Calculations on the reaction Al(CH3)3* → Al(CH3)2* + CH3* on Al-terminated RuAl(100) precovered with 2.5 (EtCp) per nm² (cell cross-section 1.61 nm^2) with r²SCAN+rVV10//rev-vdW-DF2 (remark: the same calculation in rev-vdW-DF2 missed its lab check on clean surfaces' barriers; the layer rearranges into a higher form than its reference, and a lower one may exist; an adsorbed state may be short-lived; the barrier may be far too high, as the path may not begin at the reactant's lowest pose; the saddle has no imaginary mode on a rigid slab; the search may have missed a lower arrangement of the layer) yield a reverse activation barrier from the separately adsorbed products of 0.15 eV. Calculations on an O atom (bonded to 2 In and 2 Zn; 2.74 Å from the defect) at an O vacancy holding one H (charge -1; as H on metal; the missing O was bonded to 3 In and 1 Zn; nearest metals In at 1.7 Å, Zn at 1.7 Å, In at 2.1 Å, In at 2.5 Å and Ga at 3.6 Å) in a-InGaZnO4 with HSE06 on r²SCAN geometries (remark: such values missed their lab check; a learned potential made the glass; it may ionize in a larger cell; metals trap two of the electrons, and in HSE06 such forms are almost never as stable as charge +1) yield an electric quadrupole coupling constant C_Q of the O-17 nucleus of 3.55 MHz. With HSE06 on r²SCAN geometries, we obtain for an O atom (bonded to 3 Ga and 1 Zn; 2.90 Å from the defect) at interstitial H (charge -1; as a hydroxyl; nearest metals Ga at 2.4 Å, Ga at 2.5 Å, Ga at 2.6 Å, Ga at 3.0 Å and In at 3.1 Å) in amorphous In-Ga-Zn oxide (In:Ga:Zn = 1:4:1) (remark: such values missed their lab check; a learned potential made the glass; metals trap two of the electrons, and in HSE06 such forms are almost never as stable as charge +1) an electric quadrupole coupling constant C_Q of the O-17 nucleus of 3.85 MHz. With binary-encounter-Bethe (BEB) theory on G0W0 levels//ωB97X-D3(BJ), we obtain for gaseous Ga(NMe2) (name: (dimethylamido)gallium) (remark: not checked against measurements) a total electron-impact ionization cross section at 10 eV of 0.564 Å², a total electron-impact ionization cross section at 12 eV of 1.28 Å², a total electron-impact ionization cross section at 15 eV of 2.55 Å², a total electron-impact ionization cross section at 20 eV of 5.17 Å², a total electron-impact ionization cross section at 30 eV of 8.77 Å² and a total electron-impact ionization cross section at 50 eV of 11.7 Å². With rev-vdW-DF2, we obtain for the reaction Al(N(CH3)2)Cl* → AlCl* + N(CH3)2* on Al-terminated D023-ZrAl3(110) (remark: this method missed its lab check) an activation barrier relative to the adsorbed reactant of 0.90 eV. Calculations on the metal atom (of those within 4 Å) whose 1s level changes most at interstitial H (charge +1) in amorphous 1:2:1 indium-gallium-zinc oxide with r²SCAN (remark: such values missed their lab check; a learned potential made the glass; some sites include a lasting rearrangement of the glass) yield a maximum magnitude of C_Q(⁷¹Ga) over 9 such Ga sites of 22.9 MHz, a 1σ spread in the absolute ⁷¹Ga quadrupole coupling constant C_Q across 9 sites where the atom is Ga of 3.7 MHz, a mean absolute ⁷¹Ga quadrupolar coupling constant C_Q for the 5 GaO_4 sites of 19.6 MHz and a mean absolute ⁷¹Ga quadrupolar coupling constant C_Q for the 4 GaO_5 sites of 16.3 MHz. Calculations on a surface O atom (bonded to O and 4 La; 2.2 Å below the adsorbate-free surface's top heavy atom) beside reacted ClF3 (split into ClF (on La) and 2 × F (on La)) on bare hexagonal La2O3(0001) (coverage 0.83 per nm²) with r²SCAN ΔSCF on r²SCAN+rVV10 geometries (remark: its lab check passed, but had no case like this; the substrate's O line converged slowly; other products may be lower) yield an initial-state part of BE(O 1s) − BE(substrate O 1s) of 2.65 eV. Calculations on the ligand transfer F* + HBr → Br* + HF, which hands Br to a top Ga atom (originally bonded to 5 F) on 5-fold site on the GaF3(01-12) surface (2.01 nm^2 surface supercell) with HSE06-D3(BJ)//r²SCAN+rVV10 (remark: r2SCAN+rVV10 missed its lab check on barriers; a higher saddle may lie on the way; a lower path may exist; the saddle covers only a later part of the step; the saddle covers only part of the step) yield a reverse barrier from the adsorbed products of 1.23 eV. With r²SCAN+rVV10, we obtain for the band of the bend of CH bonded to two C and Ru (the 5th highest in wavenumber of 6 such; 2 modes per cell) at the reacting site before the step O-Ru(C5H5)(CO)2* + H2O → O-Ru(OH)(CO)2* + CpH (earlier: RuCpEt(CO)2 binds at O-H and loses Et as C2H6) on hydroxylated (101) face of α-cristobalite SiO2 with 4.9 OH nm⁻² present as single silanols (supercell cross-section 1.6 nm²) (remark: not checked against measurements) an out-of-plane IR intensity per cell of 2.1 km/mol. With r²SCAN+rVV10, we obtain for the band of the bend of GeH bonded to three Ge (2 modes per cell) beside the reacting site before the step AsH3(g) → AsH2* + H* (at two bonded surface atoms (bare Ge and bare Ge)) on otherwise hydrogen-covered germanium (110) face (supercell cross-section 1.4 nm²) a harmonic band position averaged over modes with intensities as weights of 579 cm-1 and a harmonic wavenumber after deuteration (H → D) of 413 cm-1. With binary-encounter-Bethe (BEB) theory on G0W0 levels//ωB97X-D3(BJ), we obtain for gaseous AlF(NH2) (name: amidofluoroaluminium) (remark: not checked against measurements) an ionization rate constant Kiz for Maxwellian electrons at Te = 2 eV of 2.6e-16 m³/s, an ionization rate constant Kiz for Maxwellian electrons at Te = 3 eV of 1.8e-15 m³/s, an ionization rate constant Kiz for Maxwellian electrons at Te = 5 eV of 1e-14 m³/s and an ionization rate constant Kiz for Maxwellian electrons at Te = 10 eV of 4.9e-14 m³/s. With r²SCAN molecular dynamics, we obtain for one impact of a neutral 50 eV Ar atom on Mo(110), with half a layer of O in threefold hollows (2×1) (incident at 30° from the normal, on a line that passes 0.18 Å from Mo at the top and 1.82 Å from O 1.1 Å above the top, slab at 0 K, depths below the host's highest atom, negative above it) (remark: one trajectory, not a mean) a distance from the projectile to the nearest atom at 0.8 fs of 3.51 angstrom, a distance from the projectile to the nearest atom at 5 fs of 3.25 angstrom, a distance from the projectile to the nearest atom at 9.2 fs of 3.11 angstrom, a distance from the projectile to the nearest atom at 13.4 fs of 2.74 angstrom, a distance from the projectile to the nearest atom at 17.6 fs of 2.10 angstrom and a distance from the projectile to the nearest atom at 22.8 fs of 1.45 angstrom. Calculations on the reaction CH3* → CH2* + H* (decomposition of an adsorbed fragment; the group's H moves to a surface P atom that is three or more bonds from its site, and its C atom bonds to a surface Ga atom that is two bonds from its site) at two bonded surface atoms (Ga-CH3 and P-H) on GaP(110), otherwise clean (slab area 1.25 nm² per cell) with transition-state theory on r²SCAN+rVV10 (remark: this method missed its lab check on barriers) yield a base-10 logarithm of the rate constant in s⁻¹ for crossing the activation barrier at 400 °C of -9.2, a base-10 logarithm of the rate constant in s⁻¹ for crossing the activation barrier at 550 °C of -5.3 and a base-10 logarithm of the rate constant in s⁻¹ for crossing the activation barrier at 700 °C of -2.6. Calculations on the etch step (*N)2(*NH)Si(OH) + H2O(g) → (*N)2Si(OH)2···*NH2 (H2O adding across the Si-N back bond (to *NH)) on non-crystalline Si3N4 with surface concentrations [NH2] = 4.3 nm⁻² and [NH] = 4.3 nm⁻² (at the reacting Si, whose initial neighbours O, N, N and N sit at 1.64, 1.71, 1.79 and 1.86 Å, lateral cell area 1.16 nm²) with HSE06-D3(BJ)//r²SCAN+rVV10 (remark: r2SCAN+rVV10 missed its lab check on barriers; its edge-sharing tetrahedra may be unusually reactive; one patch of a glass that a learned potential made; one site of one small amorphous model; other bonds change too; the surface is metastable, as it has a lower form) yield an energy barrier from the adsorbed reactants to the transition state of 2.11 eV, a transition state energy ETS referenced to the free reactants of 1.41 eV and a reverse barrier height of 2.49 eV. Calculations on an Au-for-Zn substitution (Au_Zn) in zinc-blende ZnS (charge-state-specific ground-state geometry) with DD-r²SCAN (remark: the spin is unsure; not checked against measurements) yield a lowest principal value of the defect elastic dipole, q = +1, Fermi energy at the valence-band maximum (expansion positive) of 1.5 eV, a median eigenvalue of Pij for q = +1 and EF = Ev (positive = lattice expansion) of 2.1 eV and a highest principal component of the elastic dipole tensor, P_max (charge state +1, Fermi level at the valence band maximum, positive for expansion of the host) of 7.7 eV. With DD-PBE0 on HSE06 geometries, we obtain for a W–Sr defect pair (W_Hf–Sr_Hf) in ordered Hf0.5Zr0.5O2 in Pc, monoclinic (polar orthorhombic phase, Hf and Zr in alternate (001) planes, charge +1, spin 1/2, about C1 symmetry, nucleus: Zr with 7 O at 2.02 to 2.33 Å, 2.1 Å from the atom with the most spin) (remark: this charge is never the stable one; the isotropic part is numerically unsure by about 3 MHz; the isotropic part lacks core polarization) a ⁹¹Zr isotropic hyperfine coupling constant of 14.7 MHz.